Simulation summary

Cd2SSe (space group Pmm2), Cl substituting for S (site 2 of 2), 1 in 6
functional: r2SCAN
energy of substitution: 0.65 eV

CrPt4Cu3 (space group C2/m), substitutional gold impurity at the copper site (Au(Cu)) (next to 4 Cr and 8 Pt), substituted fraction x = 1/12
functional: r2SCAN
energy of substitution: 0.70 eV

Ca6SnO8 (space group Fm-3m), substitutional bismuth impurity at the tin site (Bi(Sn)), substituted fraction x = 1/4
functional: SCAN+rVV10
remark: doubtful: it includes the strain energy of another functional's geometry
energy of substitution: 3.29 eV

Pt9Pd2Sb (space group P4/mmm), substitutional silver impurity at the palladium site (Ag(Pd)), substituted fraction x = 1/8
functional: PET-MAD-S 1.6 (machine-learned potential)
energy of substitution: 0.11 eV

Pb7S3Se3Te (space group Cm), Sn substituting for Pb (site 2 of 7), 1 in 21
functional: r2SCAN
energy of substitution: 0.59 eV

Pd3In7 (space group Im-3m), substitutional hafnium impurity at the indium site (Hf(In)) (7-fold site), substituted fraction x = 1/28
functional: SevenNet-0 (machine-learned potential)
energy of substitution: 0.18 eV

HgZnSe2 (space group P3m1), substitutional cadmium impurity at the zinc site (Cd(Zn)) (site 4 of 4), substituted fraction x = 1/12
functional: r2SCAN
energy of substitution: 0.05 eV

CuBSSe (space group I212121), substitutional silicon impurity at the boron site (Si(B)), substituted fraction x = 1/10
functional: r2SCAN
energy of substitution: 1.63 eV

In5Ga2Sn4 (space group C2/m), substitutional lead impurity at the tin site (Pb(Sn)) (8-fold site), substituted fraction x = 1/12
functional: HSE06
energy of substitution: -0.05 eV

MnPtPd2 (space group P4/mmm), Cr substituting for Mn, 1 in 8
functional: PET-OMat-S (machine-learned potential)
energy of substitution: 0.59 eV

Ba5Ga5Si (space group P-6m2), substitutional tin impurity at the silicon site (Sn(Si)), substituted fraction x = 1/4
functional: HSE06
energy of substitution: -1.20 eV

YScN2 (space group Cmmm), C substituting for N (site 4 of 4), 1 in 24
functional: r2SCAN
energy of substitution: 4.12 eV

VW2Si6 (space group I4/mmm), substitutional manganese impurity at the vanadium site (Mn(V)), substituted fraction x = 1/4
functional: r2SCAN
energy of substitution: 0.73 eV

CaTaAs2 (space group R-3m), substitutional silicon impurity at the arsenic site (Si(As)), substituted fraction x = 1/14
functional: SevenNet-l3i5 (machine-learned potential)
energy of substitution: 0.89 eV

Fe5Co (space group P4/mmm), substitutional nickel impurity at the cobalt site (Ni(Co)), substituted fraction x = 1/4
functional: PET-OMat-S (machine-learned potential)
energy of substitution: 0.26 eV

Sr2MgTeO6 (space group C2/m), substitutional lutetium impurity at the strontium site (Lu(Sr)), substituted fraction x = 1/6
functional: HSE06
remark: doubtful: it includes the strain energy of another functional's geometry
energy of substitution: 0.95 eV

FeZnSn2O6 (space group R3), substitutional gallium impurity at the iron site (Ga(Fe)), substituted fraction x = 1/4
functional: r2SCAN
remark: doubtful: the cells may differ in a second way, such as a distortion that only some of them made, so their differences needn't come from the stated change
energy of substitution: -1.04 eV

InClBr2 (space group P1), substitutional selenium impurity at the chlorine site (Se(Cl)) (site 2 of 2), substituted fraction x = 1/8
functional: MACE-MPA-0+D3(BJ) (machine-learned potential)
energy of substitution: 2.12 eV

Ca2CdBi2 (space group Cmc21), substitutional indium impurity at the cadmium site (In(Cd)), substituted fraction x = 1/6
functional: SevenNet-l3i5 (machine-learned potential)
energy of substitution: 0.13 eV

cubic BaNbO3, substitutional tungsten impurity at the niobium site (W(Nb)), substituted fraction x = 1/7
functional: HSE06
energy of substitution: 2.82 eV

L12 Ni3Sn, substitutional yttrium impurity at the tin site (Y(Sn)), substituted fraction x = 1/8
functional: PET-OMAD-S (machine-learned potential)
energy of substitution: 0.16 eV

W3O8 (space group P2/c), substitutional niobium impurity at the tungsten site (Nb(W)) (site 1 of 2), substituted fraction x = 1/12
functional: vdW-DF-cx
remark: doubtful: it includes the strain energy of another functional's geometry
energy of substitution: -2.32 eV

La4GaSn3 (space group Pmm2), Pb substituting for Ga, 1 in 4
functional: r2SCAN+SOC
remark: doubtful: it includes the strain energy of another functional's geometry
energy of substitution: -0.29 eV

NiAg2Cu5 (space group Pmmm), Zn substituting for Cu (next to 2 Ag and 10 Cu), 1 in 20
functional: PBEsol
energy of substitution: -0.39 eV